Calculations on Fe substituting for Ni in Sc3NiZn2 (C2/m) (1 in 4) with PBEsol yield a density of states within about 0.4 eV of the Fermi level of 0.731 states/eV per atom.
Calculations on Ta$_{5}$Mo$_{3}$(110) surface (P4/mmm) (11.4 Å thick layer) with PBEsol yield a calculated band gap of 0.00 eV.
With HSE12, we obtain for Ti2Nb4Ni9 (Cm) a calculated band gap of 0.00 eV.
Calculations on $\mathrm{V_{Se}}^{×}$ (site 1 of 7) in Zn$_{8}$SSe$_{7}$ (P3m1) (pure-element reservoirs, 48-atom supercell) with r2SCAN yield a formation energy of 4.03 eV.
Calculations on BaMg$_{2}$AgSi(100) surface (I4mm) (9.1 Å thick layer) with HSE06 yield a density of states within about 0.2 eV of the Fermi level of 0.390 states/eV per atom.
With r2SCAN+D3(BJ), we obtain for Ba substituting for Ca (site 2 of 2) in two-layer pseudowollastonite (CaSiO3) (C2/c) (1 in 6) a calculated widest gap near the Fermi level of 5.434 eV and a calculated gap between filled and empty levels of 5.434 eV.
With LDA, we obtain for FeCo3Pd3 (Imm2) a density of states within about 0.2 eV of the Fermi level of 0.868 states/eV per atom, a spin polarisation near the Fermi level of -67.33 % and a largest spin moment on one atom of 2.829 μB.
Calculations on a vanadium atom occupying a Zr lattice site in ZrRh$_{3}$Zn$_{2}$ (P$\bar{3}$m1) (1/6 substitution) with HSE06 yield a density of states within about 0.4 eV of the Fermi level of 0.295 states/eV per atom.
With LDA, we obtain for $\mathrm{Hf_{Bi}}$ (3-fold site) in CaBi$_{2}$TiO$_{6}$ (R3) (1/6 substitution) a calculated widest gap near the Fermi level of 1.933 eV and a calculated gap between filled and empty levels of 0.389 eV.
With r2SCAN, we obtain for a neutral Te vacancy (next to 2 Ca, 3 Sn and 1 Sr) in SrCaSn2Te4 (P2/m) (32-atom cell, from the pure elements) a formation energy of 3.03 eV.
With r2SCAN+rVV10, we obtain for $\mathrm{V_{Mg}}^{×}$ in MgZn$_{2}$S$_{2}$Se (Cm) (supercell size: 36 atoms) (remark: doubtful: the moment doesn't fit the electron count, so bands are partly filled on this k-mesh) a calculated widest gap near the Fermi level of 2.553 eV and a calculated gap between filled and empty levels of 0.000 eV.
With rMS-RPBEl, we obtain for AlHfNbO$_{6}$ (P4$_{2}$nm) a mean electron effective mass of 1.24 electron masses.